Calculated properties

r²SCAN run on D022 TiAl3 in I4/mmm, dilute Bi impurity (remark: it replaces Al) finished: enthalpy of dissolution per solute atom at saturation = 1.13 eV, volume change of the host lattice = 11.1 Å³ per solute atom